Simulation summary

At the r²SCAN level, Y₂Ni₃RuGe₄ (P-4m2, no. 115) shows a Drude plasma frequency of 3.85 eV, an rms electron group velocity at EF of 5.14 ×10⁵ m/s, a resistivity–mean free path product (ρλ) of 17.7 ×10⁻¹⁶ Ω m², a smallest principal plasma frequency of 1.97 eV, a max. plasma freq. of 4.50 eV and a product of resistivity and electron mean free path along the most favourable axis of 13.0 ×10⁻¹⁶ Ω m².

At the r²SCAN level, Pd4Cu3Ge2 (C2/m) shows a Drude plasma frequency of 5.95 eV, an rms electron group velocity at EF of 8.22 ×10⁵ m/s, a resistivity–mean free path product (ρλ) of 11.9 ×10⁻¹⁶ Ω m², a smallest principal plasma frequency of 4.35 eV, a max. plasma freq. of 7.20 eV and a product of resistivity and electron mean free path along the most favourable axis of 8.38 ×10⁻¹⁶ Ω m².

According to r²SCAN, Mg4Pd3Zn (P4/mmm) has a Drude plasma frequency of 6.56 eV, an rms electron group velocity at EF of 9.24 ×10⁵ m/s, a resistivity–mean free path product (ρλ) of 11.1 ×10⁻¹⁶ Ω m², a smallest principal plasma frequency of 5.95 eV, a max. plasma freq. of 6.85 eV and a product of resistivity and electron mean free path along the most favourable axis of 9.81 ×10⁻¹⁶ Ω m².

At the r²SCAN level, La₅Cu₄P₄O₄Cl₂ (I4/mmm, no. 139) shows a Drude plasma frequency of 2.09 eV, an rms electron group velocity at EF of 3.49 ×10⁵ m/s, a resistivity–mean free path product (ρλ) of 53.7 ×10⁻¹⁶ Ω m², a smallest principal plasma frequency of 0.05 eV, a max. plasma freq. of 2.56 eV and a product of resistivity and electron mean free path along the most favourable axis of 35.9 ×10⁻¹⁶ Ω m².

At the r2SCAN+U level, CaCu3MnRu3O12 (R-3) shows a Drude plasma frequency of 1.35 eV, an rms electron group velocity at EF of 1.47 ×10⁵ m/s, a resistivity–mean free path product (ρλ) of 45.0 ×10⁻¹⁶ Ω m², a smallest principal plasma frequency of 1.32 eV, a max. plasma freq. of 1.41 eV and a product of resistivity and electron mean free path along the most favourable axis of 42.3 ×10⁻¹⁶ Ω m².

According to r²SCAN, PdPtB (Pmn2₁, no. 31) has a Drude plasma frequency of 5.65 eV, an rms electron group velocity at EF of 8.42 ×10⁵ m/s, a resistivity–mean free path product (ρλ) of 13.3 ×10⁻¹⁶ Ω m², a smallest principal plasma frequency of 4.43 eV, a max. plasma freq. of 6.71 eV and a product of resistivity and electron mean free path along the most favourable axis of 9.29 ×10⁻¹⁶ Ω m².

At the r²SCAN level, Ni₆RuPt (P4/mmm, no. 123) shows a Drude plasma frequency of 5.67 eV, an rms electron group velocity at EF of 3.80 ×10⁵ m/s, a resistivity–mean free path product (ρλ) of 7.80 ×10⁻¹⁶ Ω m², a smallest principal plasma frequency of 5.65 eV, a max. plasma freq. of 5.68 eV and a product of resistivity and electron mean free path along the most favourable axis of 7.64 ×10⁻¹⁶ Ω m².

According to r²SCAN, AuCd₃ (P6₃cm, no. 185) has a Drude plasma frequency of 5.95 eV, an rms electron group velocity at EF of 11.6 ×10⁵ m/s, a resistivity–mean free path product (ρλ) of 17.0 ×10⁻¹⁶ Ω m², a smallest principal plasma frequency of 5.24 eV, a max. plasma freq. of 6.28 eV and a product of resistivity and electron mean free path along the most favourable axis of 15.8 ×10⁻¹⁶ Ω m².

At the r²SCAN level, ordered Hf₀.₅Zr₁.₅SnC (P3m1, no. 156) shows a Drude plasma frequency of 4.77 eV, an rms electron group velocity at EF of 6.27 ×10⁵ m/s, a resistivity–mean free path product (ρλ) of 15.2 ×10⁻¹⁶ Ω m², a smallest principal plasma frequency of 3.01 eV, a max. plasma freq. of 5.44 eV and a product of resistivity and electron mean free path along the most favourable axis of 12.2 ×10⁻¹⁶ Ω m².

At the r²SCAN level, SrPt₂GaGe (P4/nmm, no. 129) shows a Drude plasma frequency of 4.87 eV, an rms electron group velocity at EF of 5.71 ×10⁵ m/s, a resistivity–mean free path product (ρλ) of 12.3 ×10⁻¹⁶ Ω m², a smallest principal plasma frequency of 3.75 eV, a max. plasma freq. of 5.34 eV and a product of resistivity and electron mean free path along the most favourable axis of 10.1 ×10⁻¹⁶ Ω m².

According to r²SCAN, Nb2FeGe2 (C2/m) has a Drude plasma frequency of 1.56 eV, an rms electron group velocity at EF of 1.95 ×10⁵ m/s, a resistivity–mean free path product (ρλ) of 43.4 ×10⁻¹⁶ Ω m², a smallest principal plasma frequency of 1.36 eV, a max. plasma freq. of 1.68 eV and a product of resistivity and electron mean free path along the most favourable axis of 38.8 ×10⁻¹⁶ Ω m².

According to r²SCAN, LaCu2Al2 (I4/mmm) has a Drude plasma frequency of 5.16 eV, an rms electron group velocity at EF of 5.78 ×10⁵ m/s, a resistivity–mean free path product (ρλ) of 11.3 ×10⁻¹⁶ Ω m², a smallest principal plasma frequency of 4.14 eV, a max. plasma freq. of 5.60 eV and a product of resistivity and electron mean free path along the most favourable axis of 9.60 ×10⁻¹⁶ Ω m².

According to r²SCAN, LaZn₆ (Pnma, no. 62) has a Drude plasma frequency of 3.25 eV, an rms electron group velocity at EF of 4.37 ×10⁵ m/s, a resistivity–mean free path product (ρλ) of 22.3 ×10⁻¹⁶ Ω m², a smallest principal plasma frequency of 2.87 eV, a max. plasma freq. of 3.69 eV and a product of resistivity and electron mean free path along the most favourable axis of 17.8 ×10⁻¹⁶ Ω m².

At the r²SCAN level, Ag₂Au₄Zn₅ (C2/m, no. 12) shows a Drude plasma frequency of 6.59 eV, an rms electron group velocity at EF of 10.3 ×10⁵ m/s, a resistivity–mean free path product (ρλ) of 12.9 ×10⁻¹⁶ Ω m², a smallest principal plasma frequency of 6.34 eV, a max. plasma freq. of 6.92 eV and a product of resistivity and electron mean free path along the most favourable axis of 12.0 ×10⁻¹⁶ Ω m².

According to r²SCAN, Ba₂AlSn₂ (C2/m, no. 12) has a Drude plasma frequency of 2.31 eV, an rms electron group velocity at EF of 4.09 ×10⁵ m/s, a resistivity–mean free path product (ρλ) of 40.2 ×10⁻¹⁶ Ω m², a smallest principal plasma frequency of 1.03 eV, a max. plasma freq. of 3.50 eV and a product of resistivity and electron mean free path along the most favourable axis of 18.4 ×10⁻¹⁶ Ω m².

At the r²SCAN level, Bi2AuO5 (P4/ncc) shows a Drude plasma frequency of 1.42 eV, an rms electron group velocity at EF of 1.65 ×10⁵ m/s, a resistivity–mean free path product (ρλ) of 44.2 ×10⁻¹⁶ Ω m², a smallest principal plasma frequency of 0.64 eV, a max. plasma freq. of 1.68 eV and a product of resistivity and electron mean free path along the most favourable axis of 32.3 ×10⁻¹⁶ Ω m².

At the r²SCAN level, Nb₂W₃Mo₄ (P-3m1, no. 164) shows a Drude plasma frequency of 6.24 eV, an rms electron group velocity at EF of 7.35 ×10⁵ m/s, a resistivity–mean free path product (ρλ) of 9.96 ×10⁻¹⁶ Ω m², a smallest principal plasma frequency of 6.13 eV, a max. plasma freq. of 6.29 eV and a product of resistivity and electron mean free path along the most favourable axis of 9.87 ×10⁻¹⁶ Ω m².

At the r²SCAN level, La₂Pd₄AuGa₃ (P-4m2, no. 115) shows a Drude plasma frequency of 4.34 eV, an rms electron group velocity at EF of 5.03 ×10⁵ m/s, a resistivity–mean free path product (ρλ) of 13.9 ×10⁻¹⁶ Ω m², a smallest principal plasma frequency of 3.23 eV, a max. plasma freq. of 4.80 eV and a product of resistivity and electron mean free path along the most favourable axis of 11.1 ×10⁻¹⁶ Ω m².

At the r²SCAN level, Ti₇Ga₃ (C2/m, no. 12) shows a Drude plasma frequency of 1.84 eV, an rms electron group velocity at EF of 1.68 ×10⁵ m/s, a resistivity–mean free path product (ρλ) of 25.9 ×10⁻¹⁶ Ω m², a smallest principal plasma frequency of 1.27 eV, a max. plasma freq. of 2.12 eV and a product of resistivity and electron mean free path along the most favourable axis of 19.6 ×10⁻¹⁶ Ω m².

According to r²SCAN, La₂ScAl₃ (R-3m, no. 166) has a Drude plasma frequency of 2.66 eV, an rms electron group velocity at EF of 3.91 ×10⁵ m/s, a resistivity–mean free path product (ρλ) of 28.5 ×10⁻¹⁶ Ω m², a smallest principal plasma frequency of 2.18 eV, a max. plasma freq. of 2.87 eV and a product of resistivity and electron mean free path along the most favourable axis of 25.0 ×10⁻¹⁶ Ω m².

According to r²SCAN, Y₇Ir₂Bi₂ (Imm2, no. 44) has a Drude plasma frequency of 1.47 eV, an rms electron group velocity at EF of 2.22 ×10⁵ m/s, a resistivity–mean free path product (ρλ) of 54.9 ×10⁻¹⁶ Ω m², a smallest principal plasma frequency of 1.08 eV, a max. plasma freq. of 1.72 eV and a product of resistivity and electron mean free path along the most favourable axis of 43.1 ×10⁻¹⁶ Ω m².

At the r²SCAN level, Ag₄OF (P2/m, no. 10) shows a Drude plasma frequency of 3.55 eV, an rms electron group velocity at EF of 5.75 ×10⁵ m/s, a resistivity–mean free path product (ρλ) of 26.1 ×10⁻¹⁶ Ω m², a smallest principal plasma frequency of 2.82 eV, a max. plasma freq. of 4.26 eV and a product of resistivity and electron mean free path along the most favourable axis of 16.9 ×10⁻¹⁶ Ω m².

At the r²SCAN level, Mg₂PtCu (I-4m2, no. 119) shows a Drude plasma frequency of 7.22 eV, an rms electron group velocity at EF of 9.56 ×10⁵ m/s, a resistivity–mean free path product (ρλ) of 9.26 ×10⁻¹⁶ Ω m², a smallest principal plasma frequency of 6.97 eV, a max. plasma freq. of 7.69 eV and a product of resistivity and electron mean free path along the most favourable axis of 7.64 ×10⁻¹⁶ Ω m².

At the r²SCAN level, MgPt₆Zn₈ (R-3, no. 148) shows a Drude plasma frequency of 5.69 eV, an rms electron group velocity at EF of 7.64 ×10⁵ m/s, a resistivity–mean free path product (ρλ) of 12.1 ×10⁻¹⁶ Ω m², a smallest principal plasma frequency of 5.54 eV, a max. plasma freq. of 5.77 eV and a product of resistivity and electron mean free path along the most favourable axis of 11.8 ×10⁻¹⁶ Ω m².

At the r²SCAN level, Lu₃TlC (Pm-3m, no. 221) shows a Drude plasma frequency of 0.97 eV, an rms electron group velocity at EF of 3.80 ×10⁵ m/s and a resistivity–mean free path product (ρλ) of 207 ×10⁻¹⁶ Ω m².

At the r²SCAN level, La₂MgAu₃Zn₄ (P-4m2, no. 115) shows a Drude plasma frequency of 5.08 eV, an rms electron group velocity at EF of 5.96 ×10⁵ m/s, a resistivity–mean free path product (ρλ) of 11.7 ×10⁻¹⁶ Ω m², a smallest principal plasma frequency of 4.06 eV, a max. plasma freq. of 5.52 eV and a product of resistivity and electron mean free path along the most favourable axis of 9.88 ×10⁻¹⁶ Ω m².

At the r²SCAN level, MgAu₃Zn₃ (R-3, no. 148) shows a Drude plasma frequency of 5.28 eV, an rms electron group velocity at EF of 8.26 ×10⁵ m/s, a resistivity–mean free path product (ρλ) of 15.5 ×10⁻¹⁶ Ω m², a smallest principal plasma frequency of 5.04 eV, a max. plasma freq. of 5.39 eV and a product of resistivity and electron mean free path along the most favourable axis of 15.0 ×10⁻¹⁶ Ω m².

At the r2SCAN+U+rVV10 level, Rb₃Cu₂VCl₉ (P-3m1, no. 164) shows a Drude plasma frequency of 0.62 eV, an rms electron group velocity at EF of 1.42 ×10⁵ m/s, a resistivity–mean free path product (ρλ) of 211 ×10⁻¹⁶ Ω m², a smallest principal plasma frequency of 0.37 eV, a max. plasma freq. of 0.72 eV and a product of resistivity and electron mean free path along the most favourable axis of 173 ×10⁻¹⁶ Ω m².

At the r²SCAN level, Nb₂Ni₂In (P4/mbm, no. 127) shows a Drude plasma frequency of 2.47 eV, an rms electron group velocity at EF of 2.30 ×10⁵ m/s, a resistivity–mean free path product (ρλ) of 20.8 ×10⁻¹⁶ Ω m², a smallest principal plasma frequency of 2.04 eV, a max. plasma freq. of 3.17 eV and a product of resistivity and electron mean free path along the most favourable axis of 12.8 ×10⁻¹⁶ Ω m².

At the r²SCAN level, Ti₄Ta₂Au₃C₃ (C2/c, no. 15) shows a Drude plasma frequency of 2.97 eV, an rms electron group velocity at EF of 3.31 ×10⁵ m/s, a resistivity–mean free path product (ρλ) of 20.0 ×10⁻¹⁶ Ω m², a smallest principal plasma frequency of 2.66 eV, a max. plasma freq. of 3.11 eV and a product of resistivity and electron mean free path along the most favourable axis of 18.6 ×10⁻¹⁶ Ω m².

At the r2SCAN+rVV10 level, InNbTe₂ (P-6m2, no. 187) shows a Drude plasma frequency of 2.77 eV, an rms electron group velocity at EF of 4.22 ×10⁵ m/s, a resistivity–mean free path product (ρλ) of 29.3 ×10⁻¹⁶ Ω m², a smallest principal plasma frequency of 2.35 eV, a max. plasma freq. of 2.96 eV and a product of resistivity and electron mean free path along the most favourable axis of 26.5 ×10⁻¹⁶ Ω m².

According to r²SCAN, Mn₆Ga₂N (P4/mmm, no. 123) has a Drude plasma frequency of 3.93 eV, an rms electron group velocity at EF of 3.63 ×10⁵ m/s, a resistivity–mean free path product (ρλ) of 12.8 ×10⁻¹⁶ Ω m², a smallest principal plasma frequency of 3.53 eV, a max. plasma freq. of 4.12 eV and a product of resistivity and electron mean free path along the most favourable axis of 11.9 ×10⁻¹⁶ Ω m².